Simulation summary

Within HSE06 on r²SCAN geometries, an O atom (bonded to 2 In and 1 Ga at 1.83 to 2.15 Å) in non-crystalline In–Ga–Zn oxide with [In]:[Ga]:[Zn] = 2:1:1 (defect-free quenched configuration #6) (remark: such values missed their lab check; a learned potential made the glass) is found to have a quadrupole coupling C_Q of ¹⁷O of 4.19 MHz. Within rev-vdW-DF2, SiH3 adsorbed on Rh(111) already carrying 7.0 Cl adatoms per square nanometre (lateral cell area: 1.01 nm²) (remark: an adsorbed state may be short-lived) is found to have a shortest bond from adsorbate Si to surface Rh of 2.29 Å, a shortest bond from adsorbate H to surface Rh of 1.63 Å and a longest Si-H bond length within the adsorbate of 1.84 Å.